Simulation summary

Formula	Symmetry	Method	Result
Ba2CaAlSn2 intermetallic	Ibam, no. 72	r²SCAN	ωp 1.92 eV; vF,rms 3.10 ×10⁵ m/s; product of resistivity and mean free path 46.0 ×10⁻¹⁶ Ω m²; ħω_p,min 1.19 eV; maximum Drude plasma frequency 2.59 eV; best-axis ρλ 30.0 ×10⁻¹⁶ Ω m²
LiSrFeF6 (lithium strontium iron fluoride)	P21/c, no. 14	r²SCAN+U	enthalpy of formation -3.31 eV atom⁻¹
NaPuMo2O8 (sodium plutonium molybdenum oxide)	I-4, no. 82	r²SCAN	second-order elastic constant C11 136 GPa; second-order elastic constant C12 60.0 GPa; second-order elastic constant C13 41.7 GPa; second-order elastic constant C33 118 GPa; second-order elastic constant C44 27.7 GPa; second-order elastic constant C66 45.0 GPa
KTlSnF6 (potassium thallium tin fluoride)	P-31c, no. 163	r²SCAN shifted to the HSE06 gap	E_onset (direct absorption, α = 1/μm) 5.75 eV; calculated optical absorption onset relative to Eg 0.15 eV; E_onset (direct absorption, α = 10/μm) 6.05 eV; 589 nm absorption coefficient due to k-conserving transitions 0.00 per μm; ideal solar conversion efficiency of a 0.5 micron thick PV cell without phonon-assisted absorption 0.0 %
LaPt3Sb	I4mm	r²SCAN	wavelength at the reflectance minimum 650 nm; dip reflectance 40 %
RbNa2GaP2 (rubidium sodium gallium phosphide)	Ibam, no. 72	r²SCAN+rVV10	mean atomic volume 25.6 Å3/atom
AsTeSe	C2/m, no. 12	r²SCAN+rVV10	second-order elastic constant C11 38.1 GPa; second-order elastic constant C12 10.6 GPa; second-order elastic constant C13 20.4 GPa; second-order elastic constant C22 76.5 GPa; second-order elastic constant C23 18.6 GPa; second-order elastic constant C33 59.4 GPa
AgCuSn2S4	Fmm2	r²SCAN	ε″ (interband, 0.5 eV) 10; ε″ (interband, 0.75 eV) 3.2; ε″ (interband, 1 eV) 3.7; ε″ (interband, 1.25 eV) 5.2; ε″ (interband, 1.5 eV) 4.3; ε″ (interband, 2 eV) 3.1